Simulation summary

Na2CrO4-type lithium cobalt phosphate; r2SCAN+U; mean Li extraction potential from full to zero Li content 4.32 V
LiNiPO4 [Cmcm]; r2SCAN+U; mean Li extraction potential from full to zero Li content 5.06 V